DFT results

crystal & space group & theory & remark & result \\
\hline
monoclinic Na$_{2}$HfS$_{3}$ & C2/m & r2SCAN & - & valence-band separation E$_{v1}$ − E$_{v2}$ 0.00 eV \\
Mg(NO3)2·2H2O & P21/c & r2SCAN+rVV10 & - & average partial charge on magnesium by Bader partitioning 1.78 e; average partial charge on nitrogen by Bader partitioning 0.93 e; average partial charge on hydrogen by Bader partitioning 0.63 e; average partial charge on oxygen by Bader partitioning -0.77 e \\
tetragonal K$_{2}$SeI$_{2}$Br$_{4}$ & I4/m & r2SCAN+rVV10 & - & V/N 33.4 Å³ per atom \\
Rh2Pt6Sn & P42/mnm & r2SCAN & - & unscreened plasma energy of the conduction electrons 5.07 eV; minimum Drude plasma frequency over polarization directions 4.88 eV; plasmonic figure of merit −ε′/ε″ at 633 nm 0.60; solar absorptance of an opaque sample 27 %; VLT (10 nm film) 19 %; width of the hyperbolic frequency range 0.00 eV \\
monoclinic NaNiF$_{4}$ & P2$_{1}$/c & HSE06 & - & maximum magnitude of the atomic-sphere moment μ(Ni) 0.90 μB \\
orthorhombic Gd$_{3}$NSe$_{3}$ & Pnma & HSE06 & - & calculated bandgap energy 1.86 eV \\
trigonal Dy$_{2}$GeI$_{2}$ & P$\bar{3}$m1 & r2SCAN+rVV10 & 4f levels left out & energy above hull (E$_{hull}$) 0.0 meV atom⁻¹; calculated density 6.71 g/cc; ΔH$_{f}$ (incl. SOC) -1.423 eV/atom \\
TiTa2Ru5B2 & P4/mbm & r2SCAN & - & N(E$_{F}$) with SOC 0.22 per eV per atom; cohesive energy including spin-orbit coupling 6.92 eV/atom \\
rhombohedral AgRhO$_{3}$ & R$\bar{3}$ & r2SCAN & - & net magnetic moment μ 0.00 μB per atom \\
monoclinic Tm$_{2}$Mo$_{2}$C$_{3}$ & C2/m & r2SCAN & metallic, and in good metals electrons carry most of the heat & ratio of bulk to shear moduli (K/G) 1.91; longitudinal acoustic velocity 5.60 km/s; transverse speed of sound 3.11 km/s; average sound speed v$_{avg}$ 3.47 km/s; T$_{Debye}$ 425 K; κ$_{ph}$,min 1.1 W m-1 K-1 \\
CsNd(SeO3)2 & C2/c & r2SCAN shifted to the HSE06 gap & - & refractive index at 589 nm at 30° to the c axis 1.77; principal refractive index at 589 nm (49° from a) 1.87; refractive index along the b axis at 589 nm 1.88 \\
monoclinic Ba$_{2}$MgIn$_{2}$Bi$_{4}$ & C2/m & r2SCAN+rVV10 & - & mean imaginary dielectric constant ε₂ due to interband transitions at wavelengths of 800 to 2500 nm 12 \\
orthorhombic Pd$_{3}$Se & Cmcm & r2SCAN & - & reflectivity (450 nm) 45 %; reflectivity (550 nm) 44 %; reflectivity (633 nm) 56 %; reflectivity (650 nm) 57 % \\
monoclinic RhSbTe & P2$_{1}$/c & r2SCAN & - & interband ε$_{2}$ at 0.5 eV 2.5; interband ε$_{2}$ at 0.75 eV 3.7; interband ε$_{2}$ at 1 eV 4.1; interband ε$_{2}$ at 1.25 eV 9.1; interband ε$_{2}$ at 1.5 eV 17; interband ε$_{2}$ at 2 eV 24 \\
rhombohedral Sc$_{4}$Pt$_{3}$Cu & R$\bar{3}$m & r2SCAN & - & λ at the reflectance dip 430 nm; reflectance at the dip 18 % \\
trigonal Rb$_{3}$CaV$_{2}$F$_{9}$ & P$\bar{3}$m1 & HSE06 & - & calculated bandgap energy 3.78 eV \\
monoclinic TlCo(SO$_{4}$)$_{2}$ & C2/m & r2SCAN+U & - & ⟨μ$_{spin}$(Co)⟩ including induced moments 4 μB \\
cubic ScRuPdIn & F$\bar{4}$3m & r2SCAN & - & C$_{11}$ 214 GPa; C$_{12}$ 123 GPa; C$_{44}$ 83.6 GPa \\
L21 Fe$_{2}$CrSi & - & r2SCAN & - & electron effective mass for density of states calculations 3.7 m₀; N$_{C}$ (300 K) 1.8e+20 cm⁻³; energy offset of the next same-spin conduction band 0.00 eV; hole effective mass 4.0 m₀; density-of-states mass m$_{d}$* for holes 3.8 m₀; effective density of states in the valence band at 300 K 1.8e+20 cm⁻³ \\
Ag3GaAl4 & Pmn21 & r2SCAN & - & interband ε$_{2}$ at 3 eV 11; interband ε$_{2}$ at 5 eV 2.7 \\
monoclinic LiTaS$_{3}$ & C2/m & r2SCAN & - & electron effective mass for density of states calculations 2.1 m₀; N$_{C}$ (300 K) 7.6e+19 cm⁻³; energy separation between the two lowest conduction bands 0.02 eV; hole effective mass 0.78 m₀; density-of-states mass m$_{d}$* for holes 2.0 m₀; effective density of states in the valence band at 300 K 7.1e+19 cm⁻³ \\
Mg8PtGe2 & C2/m & r2SCAN & - & average QTAIM atomic volume of Mg 7.8 Å3; average QTAIM atomic volume of Pt 58.6 Å3; average QTAIM atomic volume of Ge 47.2 Å3 \\
orthorhombic Sr$_{3}$CaSe$_{4}$ & Cmmm & HSE06 & - & calculated bandgap energy 3.02 eV \\
monoclinic Pb$_{2}$YbSbO$_{6}$ & C2/m & r2SCAN & - & energy above hull (E$_{hull}$) 19 meV atom⁻¹; cohesive energy per atom 4.68 eV/atom; calculated density 9.49 g/cc; ΔH$_{f}$ (incl. SOC) -1.894 eV/atom \\